r2SCAN meta-GGA predicts that B on Ga's site next to interstitial Li in wurtzite GaN (P63mc) (charge +1, Cs symmetry) has a bond length Li-N (the shortest at the defect) of 1.869 Å, a bond length B-N (the shortest at the defect) of 1.579 Å and a net spin moment of 0 μB.